Calculated properties

crystal & space group & case & method & remark & result \\
\hline
tetragonal Al$_{3}$Ag$_{4}$MgCa$_{2}$ & P$\bar{4}$m2 & - & PBEsol & - & density of states within about 0.4 eV of the Fermi level 0.508 states/eV per atom \\
rhombohedral LaMg$_{8}$Sb$_{6}$ & R$\bar{3}$ & (11$\bar{2}$0) facet, d$_{slab}$ = 8.1 Å & r2SCAN+SOC & doubtful: it includes the strain energy of another functional's geometry & surface energy 0.73 J/m² \\
LaRhGa5 & P4/mmm & In substituting for Ga (12-fold site), 1 in 20 & HSE06 & - & substitution energy 0.09 eV \\
triclinic Ir$_{8}$BaP$_{4}$ & P$\bar{1}$ & - & r2SCAN+SOC & - & density of states within about 0.4 eV of the Fermi level 0.393 states/eV per atom \\
tetragonal B$_{4}$CO$_{4}$ & I$\bar{4}$ & (110) facet, d$_{slab}$ = 12.1 Å & r2SCAN & - & surface energy 1.22 J/m² \\
monoclinic Cu$_{2}$LaF$_{6}$ & C2/m & - & PET-OMat-S (machine-learned potential) & - & volume 15.5 Å³ per atom \\
Rh2In2Sn & P4/mbm & (100) surface, 7.1 Å film & v2-sregTM & - & density of states within about 0.2 eV of the Fermi level 0.644 states/eV per atom \\
orthorhombic Sn$_{4}$C$_{2}$AsSe & Amm2 & - & r2SCAN & - & density of states within about 0.4 eV of the Fermi level 0.239 states/eV per atom \\